DFT results

* MgHgTe2 (P3m1): GLLB-SC mean electron mass 0.07 m_e
* Na3Ba2CaP2Bi (Amm2): DFT-PBEsol mean electron mass 0.34 m_e
* La2Cl3I3 (P-6): DFT-r2SCAN (remark: doubtful) mean electron mass 3.15 m_e
* SnCa3Te4 (Pm-3m): DFT-r2SCAN mean electron mass 0.10 m_e